Simulation summary

With DD-RSH-CAM, we obtain for an Ag(i) center in inverse spinel zinc orthostannate (P4_122) a distance from the Ag atom to its nearest neighbour, O (charge +2) of 2.02 Å and a distance from the Ag atom to its nearest neighbour, O (charge +1) of 2.10 Å.
Calculations on an Ag(Ti) center in tetragonal perovskite barium titanate with r2SCAN (remark: the perfect host is probably unstable at 0 K) yield a distance from the Ag atom to its nearest neighbour, O (charge -3) of 2.23 Å and a displacement of the Ag atom from the lattice site (charge -3) of 0.01 Å.
Calculations on an Ag(Zr) center in ordered Hf0.5Zr0.5O2 (P-1) (alloy with ordered site occupancies) with DD-RSH-CAM yield a distance from the Ag atom to its nearest neighbour, O (charge -3) of 2.27 Å and a displacement of the Ag atom from the lattice site (charge -3) of 0.11 Å.
With DD-RSH-CAM, we obtain for an Ag(Te) center in paratellurite (tellurium dioxide) a distance from the Ag atom to its nearest neighbour, O (charge +1) of 2.21 Å, a displacement of the Ag atom from the lattice site (charge +1) of 0.28 Å, a distance from the Ag atom to its nearest neighbour, O (charge -2) of 2.09 Å, a displacement of the Ag atom from the lattice site (charge -2) of 0.30 Å, a distance from the Ag atom to its nearest neighbour, O (charge -3) of 2.34 Å and a displacement of the Ag atom from the lattice site (charge -3) of 0.46 Å.